Calculated properties

compound	case	method	remark	formation energy of substitutional Ag on the Ti site (referenced to the elemental solids) [eV]	ΔE_seg (this site minus the equivalent site at 4.5 Å depth) [eV]
substitutional Ag on the Ti site 1.0 Å below the Si-terminated C49-TiSi2(021) surface	a shortest, c intermediate, b longest axis, Ag relaxes off-site	rev-vdW-DF2	this method missed its lab check on pure metals; the real surface would probably be partly covered by its own adatoms	2.45	-1.68